Computed values

Compound; Symmetry; Case; Method; Lattice constant a [Å]; Lattice constant c [Å]; Mean distance from the doped site to its 10 nearest neighbours [Å]; Change in volume per atom [%]
MgCuIn4; I4/mcm; Ag substituting for Cu, 1 in 4; DFT (r2SCAN); 6.963; 11.17; 2.941; 1.703